First-principles data

r²SCAN+SOC predicts that LaPdBr [P-3m1] has a SOC-corrected r2SCAN band gap of 0.88 eV. DFT (r2SCAN) predicts that Pd2CaSrAs2 [P-3m1] has an absolute value of the nuclear quadrupole coupling constant of calcium of 0.457 MHz, a highest nuclear quadrupole resonance frequency of calcium of 0.098 MHz, an EFG Vzz (As) of -9.04 ×10²¹ V/m², an EFG asymmetry parameter η at the As site of 0.00, an absolute value of the nuclear quadrupole coupling constant of arsenic of 68.0 MHz and a highest nuclear quadrupole resonance frequency of arsenic of 34.0 MHz. DFT (r2SCAN) predicts that GaIn3Zr5 [P63/mcm] has an average Bader charge of Zr of 1.10 e, an average Bader charge of In of -1.40 e and an average Bader charge of Ga of -1.29 e. DFT (r2SCAN) predicts that GaTi2Hf [Cmcm] has a largest on-site spin moment (sphere-integrated) of 0.60 Bohr magnetons.